At the r²SCAN-L level, Ba2LuFeO6 (Fm-3m, cubic) (remark: not the ground state) shows an electron effective mass of 0.85 mₑ. According to LDA, In2Al2GaP4As (Imm2, orthorhombic) (remark: doubtful: it includes the strain energy of another functional's geometry) has a ΔEf of -0.39 eV/atom.